DFT results

According to DFT (r2SCAN), rhombohedral ordered CdAl₁.₅In₀.₅O₄ (space group No. 166) has an ε_∞ (isotropic average) of 3.751, a mean long-wavelength refractive index of 1.937 and a Δn (n_e − n_o) of 0.117.

At the DFT (PBEsol) level, rhombohedral ordered Cd₀.₈Zn₀.₂S₀.₈Se₀.₂ (space group No. 160) ((0001) plane strained biaxially by +3.6%) (remark: doubtful) shows an ε_∞ (isotropic average) of 6.822 and a mean long-wavelength refractive index of 2.612.